{"formula": "Ag3Ir", "sg": "Pm-3m", "xc": "PET-OMat-S (machine-learned potential)", "V/N [Å³/atom]": 16.7}
{"formula": "(11-20)-oriented AuPt surface", "sg": "#187", "case": "7.0 Å thick layer", "xc": "GGA-PBEsol", "specific surface energy [J/m2]": 1.67}
{"formula": "VOCl", "sg": "#59", "case": "two-dimensional crystal, 1 ML", "xc": "LDA", "N(E) within ~0.2 eV of EF [states/eV per atom]": 0.965, "spin polarisation near the Fermi level [%]": 100, "maximum local spin moment [μ_B]": 2.104}
{"formula": "PbBr₂", "sg": "#164", "case": "two-dimensional crystal, 3-layer-thick film", "xc": "PBE0@PBE", "electron affinity [eV]": 3.72}
{"formula": "high-temperature tetragonal NbPO₅", "case": "neutral interstitial oxygen, vs. pure elements, 28 atoms/cell", "xc": "GGA-PBEsol", "E_form [eV]": 1.56}
{"formula": "Hf3Si2", "sg": "P4/mbm", "xc": "GGA-PBEsol", "N(E) within ~0.4 eV of EF [states/eV per atom]": 0.655}
{"formula": "Pb₅S₄Se", "sg": "#12", "case": "neutral sulfur-site vacancy (site 1 of 2), 30-atom simulation cell", "xc": "GGA-PBEsol", "mean outward relaxation of the nearest neighbours around the defect [Å]": -0.069, "largest host-atom relaxation distance [Å]": 0.090}
{"formula": "AlAg", "sg": "#187", "xc": "GGA-PBEsol", "ΔEf [eV/atom]": -0.08}